DFT results

| Compound | Symmetry | Functional | Hole mass (along a) [m_e] | Hole mass (along b) [m_e] | Hole mass (along c) [m_e] |
|---|---|---|---|---|---|
| InLiSeS | No. 24 | r²SCAN | 1.0 | 1.1 | 1.2 |